LiYAuTl in F-43m, cubic
functional: M06-SX
remark: doubtful: the gap is so narrow that the bands may be crossed or inverted
calculated direct gap E_g,dir: 1.240 eV

TaMo3Ni2 in Fmm2
functional: HISS
remark: without LO-TO splitting
maximum zone-center phonon frequency (no LO-TO splitting): 343 cm^-1

SnGeSiO6 in P312, trigonal, -1.5% biaxial strain in the (0001) plane
functional: PBEsol
remark: without LO-TO splitting
maximum zone-center phonon frequency (no LO-TO splitting): 772 cm^-1

SrMg2N2 in P-3m1, trigonal, +1% biaxial strain in the (0001) plane
functional: PET-OMAD-S+D3(BJ) (machine-learned potential)
Tr(κ_L)/3 at 300 K: 12.00 W/m·K
lattice thermal conductivity κ_⊥ (normal to c) at 300 K: 13.26 W/m·K
lattice thermal conductivity parallel to c (300 K): 9.482 W/m·K
directionally averaged lattice thermal conductivity at 300 K without isotope scattering: 12.22 W/m·K